{"formula": "elemental silicon", "sg": "Fd-3m", "case": "Mo interstitial at the 90° Shockley partial dislocation, Burgers vector 1/6⟨112⟩, line along ⟨110⟩, glide plane (111), core structure: glide set, with the single-period reconstruction, one defect per 15.4 Å of line", "xc": "HSE06 on r²SCAN geometries", "remark": "the same calculation in r2SCAN missed its lab check; the clean core has a lower form, which was corrected for", "defect–dislocation binding energy at EF = EV + 0.1 eV, positive for attraction [eV]": 0.52, "defect–dislocation binding energy at EF = EV + 0.98 eV, positive for attraction [eV]": 0.64}
{"formula": "NbSi2", "sg": "P6222", "case": "Al migration by the vacancy mechanism, on Si's site, paired with a vacancy of Si, rich limits set by the pure elements or spontaneous vacancies, ignoring other compounds", "xc": "PBEsol on r²SCAN geometries", "remark": "the same calculation in r2SCAN missed its lab check; diffusion in real samples may be far faster", "Q with thermal equilibrium vacancies (Nb-rich limit) [eV]": 2.60, "Q with thermal equilibrium vacancies (Si-rich limit) [eV]": 3.59}
{"formula": "third transition state in the aqueous cleavage of the Si-N bond of Si(NH2)(OH)2-NH2 (a cluster model of silicon nitride) by HO2⁻ (keeping its O-O bond)", "case": "3 further explicit waters, etchant at 1 mol/L, associative path; at this point: Si-N breaks", "xc": "ωB97M-V/SMD//B3LYP-D4", "Wiberg bond index of the Si–N bond to the leaving group": 0.15, "IAO atomic charge at the Si centre [e]": 1.80, "IAO partial charge of the leaving nitrogen atom [e]": -0.82}
{"formula": "reaction TiCpCl3* + H* → TiCl3* + CpH* on Al-terminated γ-TiAl(110) precovered with 6.6 H per nm²", "case": "A = 1.37 nm²", "xc": "rev-vdW-DF2", "remark": "the layer rearranges into a lower form than its reference", "d(Ti–C) at the transition state for the bond being cleaved [Å]": 2.45, "C-H bond length in the transition state (forming bond) [Å]": 1.38, "magnitude of the TS imaginary frequency with the slab atoms held fixed [cm^-1]": 708, "net charge on the adsorbate at the saddle point (Bader partitioning) [e]": -1.52}
{"formula": "Ru solute at the Σ13 (320)/[001] symmetrical tilt grain boundary of fcc Cu", "case": "solute concentration at the boundary of 1 atom/0.69 nm²", "xc": "r2SCAN", "remark": "only its sign was checked against measurements", "Rice-Wang ΔW_sep per solute, most favorable free-surface site on either side of the fracture (< 0 embrittling) [eV]": 0.07, "change in ideal work of separation per area, solute in its most stable free-surface site on either side [J/m2]": 0.02}
{"formula": "clean Co(0001)", "case": "ordered monolayer of the carboxylic acid C7H5F9O2 (R-COOH → RCOO* + ½ H2, R = 1H,1H,2H,2H-perfluorohexyl), coverage 2.72 molecules nm⁻², 1 per surface cell", "xc": "BEEF-vdW on rev-vdW-DF2 geometries", "remark": "this kind of calculation missed its lab check; such changes were mostly too negative", "work function shift ΔΦ on coating [eV]": -0.46}
{"formula": "HfO2 on Ge(001)", "case": "Ge atom (bonded to 1 Cl at 2.22 Å and 3 Ge at 2.43 to 2.55 Å; bonded to the added Cl; 0.8 Å into the Ge from the interface) at a Ge dangling bond (backed by three Ge) with added Cl (charge 0; 0.2 Å into the amorphous HfO2 from the interface) in a stack", "xc": "HSE06", "remark": "one small model of the interface; includes a wider rearrangement of the stack", "q_Ge (IAO, ground state) [e]": 0.23}
{"formula": "amorphous In-Ga-O with In:Ga = 1:5", "case": "O atom (neighbours Ga at 1.84 Å (which has 4 O), In at 2.13 Å (5 O), In at 2.18 Å (6 O); 2.51 Å from the defect) at an O vacancy (charge 0; the missing O was bonded to 1 In and 2 Ga; nearest metals Ga at 1.5 Å, Ga at 1.7 Å, In at 2.2 Å, Ga at 3.5 Å and Ga at 3.6 Å), 1 eV smearing, energy calibration from the experimental ZnO peak position", "xc": "r²SCAN with a full core hole", "remark": "not checked against measurements; a learned potential made the glass", "O K-edge XAS peak cross-section (1st of 3 peaks) [Mb]": 1.35, "X-ray absorption cross-section σ at the 2nd of 3 O K-edge peaks [Mb]": 0.79, "maximum cross-section of the 3rd of 3 peaks in the O K-edge absorption spectrum [Mb]": 0.70}
{"formula": "dissociation of adsorbed Al(CH3CH(CH2)CH3)(CH2CHCH2) into adsorbed Al(CH3CH(CH2)CH3) and CH2CHCH2 on Al-terminated NiAl(100)", "xc": "harmonic transition-state theory on r²SCAN+rVV10//rev-vdW-DF2", "remark": "the same calculation in rev-vdW-DF2 missed its lab check on barriers", "log10 k_fwd (s⁻¹) at 200 °C": 6.5, "log10 k_fwd (s⁻¹) at 300 °C": 7.7, "log10 k_fwd (s⁻¹) at 400 °C": 8.5, "log10 of the reverse rate constant in s⁻¹ at 300 °C, per site at unit coverages": 1.2}
{"formula": "reactant complex (RC) of the oxidative addition Ru(CH2CHCHCH2)(CO)2(g) + CH3OH(g) → RuH(CH2CHCHCH2)(CH3O)(CO)2(g)", "case": "singlet state", "xc": "PBE0-D3(BJ)//ωB97X-D3(BJ)", "remark": "not checked against measurements", "H − H(separated reactants) at 298 K [kJ/mol]": -61.4}
{"formula": "elementary step CH2CHCCH* + * → CH2CHCC* + H* on Ni2Al3(10-11) with Al termination", "xc": "optB88-vdW//rev-vdW-DF2", "remark": "not checked against measurements", "ΔE of reaction with adsorbates at infinite separation [eV]": 0.36}
{"formula": "a single Pt adatom at an A step (with a square microfacet) of Rh(111)", "xc": "PBEsol", "ΔE(terrace → step foot) [eV]": -1.234}
{"formula": "ZnSnO3 with an amorphous structure", "case": "one Ne atom, site of lowest insertion energy in one supercell, nearest atom of the unperturbed glass 2.29 Å from its center, tightest contact Ne–O 2.41 Å", "xc": "r²SCAN+rVV10", "remark": "not checked against measurements; a learned potential made the glass", "binding energy of the dissolved species in the host (free gas as zero, negative if bound) [eV]": 0.45, "change in zero-point energy on dissolution [eV]": 0.04}
{"formula": "parallel bilayer of CdI2 with its upper layer shifted 7/12 of the cell's long diagonal from AbC CaB stacking", "case": "stacking written bottom to top (capitals = anions), AbC AbC at 1/3", "xc": "r²SCAN+rVV10", "remark": "not checked against measurements", "stacking energy relative to AbC AbC [meV per unit cell]": 10.32, "spacing of the atomic planes bounding the van der Waals gap [Å]": 3.587}
{"formula": "monoclinic hafnium(IV) oxide", "case": "Ba-Cu pair (Ba_{Hf}–Cu_{i}), global-minimum configuration found for each charge state", "xc": "HSE06", "remark": "not checked against measurements", "acceptor ionization energy (0/−1) [eV]": 2.87, "rate of change with pressure of ET − EV for the (0/-1) level [meV/GPa]": -18, "pressure coefficient of the depth of the (0/-1) charge transition level below the conduction band edge [meV/GPa]": 18}
{"formula": "InGaZnO4 with an amorphous structure", "case": "reaction Zn-O + H2S → Zn-SH + H-O of one molecule with one Zn-O bond, zinc–oxygen bond of 1.92 Å taken as representative, attacked zinc with 4 O neighbours, leaving oxygen bonded to 1 Ga, 1 Zn and 1 In at 110° and 113° to the bond", "xc": "PBE0-D3(BJ) on r²SCAN+rVV10 geometries", "remark": "the same calculation in r2SCAN+rVV10 missed its lab check on reaction energies; a learned potential made the glass; other bonds change too; the search is unsure in glasses with a metal", "ΔEr with respect to the isolated gas molecule and the empty glass host (exothermic if < 0) [eV]": 0.81}
{"formula": "gas-phase ion-pair formation e⁻ + V(NtBu)Br3 → VBr3⁻ + NtBu⁺ (rearranged) + e⁻", "xc": "PBE0-D3(BJ)//ωB97X-D3(BJ)", "remark": "not checked against measurements; the double hybrid and the other functionals disagree", "thermochemical threshold at 0 K [eV]": 6.51}
{"formula": "amorphous In-Ga-Zn oxide (In:Ga:Zn = 1:3:2)", "case": "O atom (bonded to 1 In, 1 Ga and 1 Zn; 3.94 Å from the defect) at an O vacancy (charge +2; the missing O was bonded to 2 Ga; nearest metals Ga at 1.6 Å, Ga at 2.7 Å, Zn at 2.8 Å, Ga at 3.1 Å and In at 3.5 Å)", "xc": "LAK on r²SCAN geometries", "remark": "such values missed their lab check; a learned potential made the glass; includes a lasting rearrangement of the glass", "¹⁷O NMR quadrupolar coupling parameter C_Q [MHz]": -3.97}
{"formula": "clean Ru(10-10)", "case": "ordered monolayer of the phosphonic acid C4H11O3P (R-PO(OH)2 → RPO3H* + ½ H2, R = butyl)", "xc": "optB88-vdW on rev-vdW-DF2 geometries", "remark": "not checked against measurements; a small difference, which magnifies errors", "ΔE_rxn per additional molecule for a coverage change from 3.49 to 4.36 nm⁻² (exothermic if negative) [eV]": -3.2}
{"formula": "aqueous HF2⁻ attack on the Si-H bond in SiH(CH3)2-H as a cluster model of hydrogen-rich SiC or SiCO", "case": "3 extra explicit H2O, [etchant] = 1 M, direct route, no adduct", "xc": "ωB97M-V/SMD//B3LYP-D4", "remark": "this method missed its lab check", "ΔG(separated reactants → reactant complex) at 25 °C [kJ/mol]": 29.9, "G(TS) − ΣG(isolated reactants) at 25 °C for Si–F formation and Si–H scission with H transfer [kJ/mol]": 83.7, "relative Gibbs energy of the post-reaction complex (25 °C, separated reactants as zero) [kJ/mol]": -50.0}
{"formula": "amorphous In-Zn-O with In:Zn = 1:5", "case": "Zn atom (neighbours O at 1.93, 2.02 and 2.02 Å; H at 1.67 Å; nearest metal Zn at 2.70 Å; 1.67 Å from the defect) at an O vacancy holding one H (charge 0; as H on metal; the missing O was bonded to 2 In and 1 Zn; nearest metals Zn at 2.0 Å, In at 2.1 Å, In at 2.6 Å, Zn at 2.8 Å and Zn at 3.0 Å)", "xc": "HSE06 on r²SCAN geometries", "remark": "not checked against measurements; a learned potential made the glass; it may ionize in a larger cell; the isotropic part lacks core polarization; this form is never the stable one in HSE06", "isotropic HFCC of ⁶⁷Zn [MHz]": 95.0, "⁶⁷Zn HFC tensor principal value of least magnitude [MHz]": 91.0, "⁶⁷Zn HFC tensor principal value of intermediate magnitude [MHz]": 91.0, "zinc-67 principal hyperfine parameter A of largest magnitude [MHz]": 104}
{"formula": "second transition state in the aqueous cleavage of the Si-C bond of Si(OH)2F-CH3 (a cluster model of a low-k organosilicate) by F⁻ with NH4⁺", "case": "3 further explicit waters, etchant at 1 mol/L, its parts already together, associative path; at this point: Si-C breaks and H transfer", "xc": "B3LYP-D4/C-PCM", "internuclear distance of the scissile Si–C bond to the leaving group [Å]": 2.438, "absolute value of the imaginary frequency [cm^-1]": 1337}
{"formula": "clean monoclinic ZrO2(001) surface", "case": "etch step *OH + *OH → *O + H2O(g) (H2O forming from OH and a neighbouring OH; once the site has reacted with 2 HF), in-plane cell area of 1.07 nm²", "xc": "RPBE//r²SCAN+rVV10", "remark": "not checked against measurements; a better way to the gas may need less; the initial surface may have a lower form; the surface is metastable, as it has a lower form", "overall reaction barrier, taken as the greatest climb from any state to a later one on the energy profile including desorption [eV]": 1.54}
{"formula": "amorphous InGaZnO_x (In/Ga/Zn molar ratio 3/2/1)", "case": "Zn atom (bonded to 4 O at 1.92 to 2.14 Å), quenched, defect-free, sample ID 3", "xc": "HSE06 on r²SCAN geometries", "remark": "such values missed their lab check; a learned potential made the glass", "C_Q(⁶⁷Zn) [MHz]": 25.1}
{"formula": "gas-phase reaction MoOCl4 + SiH(OSiH3)3 → MoH(O)Cl3 + SiCl(OSiH3)3", "case": "second reactant: a molecular model of a hydride; surface modeled: silica", "xc": "ωB97X-D3(BJ)", "ΔS of reaction at 1 bar and 298 K [J/(mol K)]": 27.4}
{"formula": "α-quartz SiO2(0001) with 9.7 geminal silanols per nm²", "case": "one impact of a neutral 50 eV Ar atom, incident along the normal, aimed at a point 0.1 Å from the highest Si atom, on a line that passes 1.36 Å from O at the top and 1.42 Å from O 0.2 Å below the top, slab at 0 K", "xc": "PBEsol on r²SCAN geometries", "remark": "not checked against measurements; one trajectory, not a mean", "residual energy change ΔE (relaxed slab and departed species at rest minus unperturbed slab and free projectile) [eV]": 3.88}
{"formula": "H diffusion along the Σ11 (113)[1-10] symmetric tilt grain boundary in bcc Mo", "xc": "r2SCAN", "remark": "this method missed its lab check", "Q ∥ [1-10] (incl. any defect formation) [eV]": 0.31, "Q ∥ [33-2] (incl. any defect formation) [eV]": 1.16, "minimum activation energy over directions, referenced to bulk diffusion [eV]": 0.14, "activation energy in the easiest direction minus the bulk value, plus the segregation energy [eV]": -0.78}
{"formula": "additional F atom in a-Ta50Si20N30", "case": "not ZPE-corrected, mean across cells", "xc": "RPBE on rescaled r²SCAN geometries", "remark": "not checked against measurements; for H in metallic glasses such barriers are mostly above the measured ones; a learned potential made the glass", "permeation activation energy EP per atom with respect to F2 gas [eV]": -0.43}
{"formula": "amorphous In-Ga-Zn oxide (In:Ga:Zn = 1:4:1)", "case": "H atom (neighbours Ga at 1.59 Å (which has 3 O), Zn at 1.80 Å (5 O); nearest O at 2.50 and 2.60 Å) at interstitial H (charge -1; as H on metal; nearest metals Ga at 1.6 Å, Zn at 1.8 Å, Ga at 2.8 Å, Ga at 2.9 Å and In at 3.1 Å)", "xc": "LAK on r²SCAN geometries", "remark": "such values missed their lab check, which had only other elements; a learned potential made the glass; usually not the lowest form at this charge; includes a lasting rearrangement of the glass", "²H C_Q [MHz]": 0.096, "electric field gradient asymmetry parameter": 0.13}
{"formula": "Si–C bond scission in Si(OH)3-CH3, a molecular model of low-k organosilicate glass, via acidic hydrolysis with H3O⁺ in water", "case": "1 M etchant, +4 explicit H2O, dissociative route", "xc": "r²SCAN-D4/SMD//B3LYP-D4", "remark": "this method missed its lab check; in ωB97M-V/SMD it lies below a neighboring minimum, so is no barrier from that side; probably too high, as the hydronium must stay beside the bond", "ΔG of TS2 vs. separated reactants (H transfer, 25 °C) [kJ/mol]": 109.1}
{"formula": "solid Gd(hmds)(C5Me5)2", "case": "hypothetical molecular crystal isostructural with its lanthanum counterpart, space group P-3, 6 formula units per primitive cell", "xc": "rev-vdW-DF2", "ρ [g/cm3]": 1.423, "lattice constant a [Å]": 17.430, "lattice constant c [Å]": 15.647}
{"formula": "amorphous In-Ga-O with In:Ga = 1:2", "case": "O atom (bonded to 2 In and 2 Ga; to 1 In and 2 Ga without the defect; 3.28 Å from the defect) at an O vacancy holding one H (charge -1; as H on metal; the missing O was bonded to 2 In and 1 Ga; nearest metals In at 1.9 Å, In at 1.9 Å, Ga at 1.9 Å, In at 3.3 Å and Ga at 3.5 Å)", "xc": "LAK on r²SCAN geometries", "remark": "such values missed their lab check; a learned potential made the glass; metals trap two of the electrons, and in HSE06 such forms are almost never as stable as charge +1", "¹⁷O NMR quadrupolar coupling parameter C_Q [MHz]": 3.65}